Simulation summary

Crystal	Symmetry	Method	Remark	E_f [eV/atom]
rhombohedral intermetallic Y₂RuCo₃	R3̄m	DFT (PBEsol)	-	-0.21
rhombohedral Al₇P₄Sb₃	R3m	DFT (PBEsol)	-	-0.30
monoclinic YIn₂SbTe₆	Pm	r2SCAN+rVV10	-	-0.62
tetragonal iron sulfide (Fe₅S₄)	I4/m	DFT (PBEsol)	-	-0.47
hexagonal MgGeN₂	P6₃/mmc	DFT (LDA)	doubtful: it includes the strain energy of another functional's geometry	-0.03
rhombohedral LiZnSH	R3̄m	r2SCAN+D3(BJ)-ATM+SOC	-	-0.77
Mg2Pd3Si	R-3m	DFT (PBEsol)	-	-0.72
CoPd2Si6	P-3m1	DFT (PBEsol)	-	-0.39
trigonal MnBiSbO₆	P312	DFT (PBEsol)	doubtful	-1.18
Ca2Mg2AsSe2Cl	Imm2	DFT (r2SCAN)	-	-1.69
trigonal Ga₃P₂As	P3m1	PET-OMAD-S (machine-learned potential)	-	-0.37
monoclinic ordered Na₂PtSTe₀.₅Se₀.₅	Cm	DFT (r2SCAN)	-	-0.93
rhombohedral platinum sulfide (Pt₃S₈)	R3̄	SevenNet-0 (machine-learned potential)	doubtful: it relaxed to a cell whose proportions differ from the given one's by over 8%	-0.22
orthorhombic ordered Cd₀.₅Mg₀.₅S₀.₇₅Se₀.₂₅	Amm2	LAK	doubtful: it includes the strain energy of another functional's geometry	-1.26
monoclinic ordered CdS₀.₇₅Te₀.₂₅	Cm	DFT (PBEsol)	-	-0.54
triclinic SnPbGe₂Si₈	P1	LAK	doubtful: it includes the strain energy of another functional's geometry	0.15
tetragonal yttrium niobium oxide (YNbO₄)	I4₁/amd	DFT (PBEsol)	-	-3.18
hexagonal sodium beryllium phosphide (NaBeP)	P6̄m2	hybrid DFT (HSE06)	-	-0.52
orthorhombic mercury phosphide (HgP₂)	Pna2₁	PET-OMat-S+D3(BJ) (machine-learned potential)	-	0.08
LaCuGaAl2	Imm2	DFT (LDA)	doubtful: it includes the strain energy of another functional's geometry	-0.49
RuWO5	I4mm	DFT (PBEsol)	-	-1.38
monoclinic BeCd₃Te₃S	Cm	WC	-	-0.44
rhombohedral titanium palladium nitride (Ti₂PdN)	R3m	BLYP	-	-1.11
monoclinic cesium indium selenide (CsInSe₂)	C2/c	DFT (PBEsol)	-	-0.90